Calculated properties

## Sc2Tc2O7 in Fd-3m
r2SCAN results
atomic volume: 11.1 Å³ per atom